Calculations on Ba2Ca2Bi2O (space group I4/mmm) with r2SCAN+rVV10 yield a total magnetic moment per atom of 0.00 μ_B/atom. With r2SCANh, we obtain for Li3BN2 (space group I4_1/amd, tetragonal) a total magnetic moment per atom of 0.00 μ_B/atom. Calculations on PbBrF (space group C2/m) with r²SCAN yield a total magnetic moment per atom of 0.00 μ_B/atom. With r2SCAN+rVV10, we obtain for CaEu2H6 (space group I4/mmm, tetragonal) (remark: the magnetic order is undecided) a total magnetic moment per atom of 1.55 μ_B/atom. With r2SCAN+rVV10, we obtain for K3HgCl3 (space group Pm-3m, cubic) a total magnetic moment per atom of 0.00 μ_B/atom. With r²SCAN, we obtain for YCu2 (space group P6/mmm, hexagonal) a total magnetic moment per atom of 0.00 μ_B/atom. Calculations on K2Pb2Se3 (space group C2/c, monoclinic) with r2SCAN+rVV10 yield a total magnetic moment per atom of 0.00 μ_B/atom. Calculations on Cs3Cu2Br5 (space group P2_1/m, monoclinic) with r2SCAN+rVV10 yield a total magnetic moment per atom of 0.00 μ_B/atom. Calculations on KTl4Te3 (space group I4/mcm, tetragonal) with r2SCAN+rVV10 yield a total magnetic moment per atom of 0.00 μ_B/atom. Calculations on Mg2Pt2Ga (space group Immm) with PBE yield a total magnetic moment per atom of 0.00 μ_B/atom. With PBE, we obtain for tetragonal GdOBr a total magnetic moment per atom of 0.00 μ_B/atom. Calculations on C15 CaPd2 with PBE yield a total magnetic moment per atom of 0.00 μ_B/atom.